Calculated properties

Formula & Case & Functional & Remark & N 1s core ionization energy (relative to the vacuum level of the surface with no adsorbate, calibrated using one experimental peak) [eV] \\
\hline
hydroxyl-covered monoclinic ZrO$_{2}$($\bar{1}$11) with a bridging OH density of 4.5 × 10¹⁴ cm⁻² & N atom (in C4H12N2Zr; bonded to 2 C and Zr; accepting an H bond from O) of the adsorbed product of the step O-H* + O-Zr(NMe2)3* → (O)2Zr(NMe2)2* + HNMe2 (earlier: Zr(NMe2)4 binds at O-H and loses NMe2 as HNMe2), adsorbed at an areal density of 0.75/nm² & PBEsol ΔSCF on r2SCAN+rVV10 geometries & its lab check passed, but had no case like this; the product may have lower forms & 402.52 \\